Computed values

CoPtAl2 (P21) by PBEsol → theoretical energy gap 0.00 eV
Al7P3As4 (C2), Mg substituting for Al (site 2 of 4), 1 in 14 by PET-OMat-S (machine-learned potential) → substitution energy E<sub>sub</sub> 0.70 eV
MgAl2N2 (R-3m), (11-20) surface, 7.6 Å film by PBE → avg. NN distance r<sub>NN</sub> 1.928 angstrom, distance between the top and bottom atomic planes of the slab 6.057 angstrom, minimum distance between any two atoms 1.816 angstrom
trigonal CdPb<sub>2</sub>S<sub>2</sub>Se (P-3m1, No. 164), (10-10) slab, 3.6 Å thick film by PBEsol → avg. NN distance r<sub>NN</sub> 2.590 angstrom, distance between the top and bottom atomic planes of the slab 2.623 angstrom, minimum distance between any two atoms 2.521 angstrom
hexagonal Ge<sub>2</sub>Ta (P6<sub>2</sub>22, No. 180), (0001) slab, 4.5 Å thick film by r2SCAN → work function 4.23 eV
monoclinic MoReS<sub>2</sub>Se<sub>2</sub> (Cm, No. 8), 2D sheet, layer number N = 1 by PBE+D3(BJ) → energy of cleavage 0.63 J/m^2
orthorhombic As<sub>2</sub>CoFe (Pmn2<sub>1</sub>, No. 31), (100) slab, 10.2 Å thick film by PBEsol (remark: doubtful) → work function 4.86 eV
orthorhombic NiPdZn<sub>2</sub> (Pmmm, No. 47) by PBE → formation enthalpy -0.39 eV per atom
In (Im-3m), (111) surface, 5.5 Å film by PBE+D3(BJ) (remark: doubtful: it includes the strain energy of another functional's geometry) → surface formation energy 0.55 J/m^2; vs experimental value: In (phase not stated): mean surface energy = 0.674 J/m² (high temperature, printed temperature unit doubtful)
rhombohedral ordered Cd<sub>0.5</sub>Hg<sub>0.5</sub>S (R3m, No. 160), (11-20) slab, 4.2 Å thick film by HSE06 → E<sub>vac</sub> − E<sub>VBM</sub> 6.38 eV
trigonal CGe<sub>2</sub>Si<sub>3</sub> (P3m1, No. 156), (11-20) slab, 9.1 Å thick film by r2SCAN (remark: doubtful: it includes the strain energy of another functional's geometry) → surface formation energy 0.68 J/m^2
rutile SnO2 (P42/mnm), (100) surface, 7.2 Å film by HSE06@PBE → theoretical energy gap 2.86 eV; vs experimental value: bulk SnO2 (P42/mnm): band gap = 3.6 eV (bulk)
rhombohedral IrLi<sub>2</sub>O<sub>6</sub>Re (R-3, No. 148) by PBE → formation enthalpy -1.52 eV per atom
TiMoN (P31m), neutral Mo interstitial, 27-atom cell, from the pure elements by LDA (remark: doubtful: it includes the strain energy of another functional's geometry) → energy of formation 6.09 eV
diamond cubic Sn, (001) slab, H-terminated 8.3 Å slab by PBE → surface energy referenced to the bulk and molecular H<sub>2</sub> 0.640 J/m^2
rhombohedral PbSn (R-3m, No. 166), (11-20) slab, 6.8 Å thick film by PBE (remark: doubtful: it includes the strain energy of another functional's geometry) → surface formation energy 0.29 J/m^2
cubic ordered Ba<sub>0.5</sub>Sr<sub>0.5</sub>NbO<sub>3</sub> (Fm-3m, No. 225), neutral vacant oxygen site, pure-element reservoirs, 30-atom supercell by PBE → energy of formation 6.17 eV
monoclinic ordered Ge<sub>0.3125</sub>Si<sub>0.6875</sub> (Pm, No. 6) by PBE0@PBE → theoretical maximum bandgap in the neighbourhood of the Fermi energy 1.450 eV, theoretical energy of the lowest unoccupied state relative to the highest occupied state 1.450 eV
rhombohedral ordered Ba<sub>0.5</sub>Sr<sub>0.5</sub>O (R-3m, No. 166), (11-20) slab, 5.7 Å thick film by PBE → surface formation energy 1.07 J/m^2
cubic Li<sub>3</sub>Pb (Fm-3m, No. 225), neutral vacant lithium site (next to 8 Li), supercell size: 32 atoms, chemical potential limit: Pb-rich by r2SCAN → energy of formation 0.59 eV
Na2BiSbO6 (R3) by PBE → average electron effective mass 0.42 m_e
Sc3InGa2N6 (Cm) by PBEsol → calculated density 6.049 g cm⁻³, avg. NN distance r<sub>NN</sub> 2.172 angstrom, lattice parameter a 16.10 angstrom, length of lattice vector b 3.140 angstrom, lattice parameter c 5.448 angstrom, β (conventional cell) 109.4 °
rhombohedral FePd (R-3m, No. 166) by PBEsol (remark: without LO-TO splitting) → highest Γ-point phonon frequency 251 1/cm
beta-O<sub>7</sub>Si<sub>2</sub>Y<sub>2</sub> (C2/m, No. 12), (110) slab, 5.4 Å thick film by PBEsol → EA 2.40 eV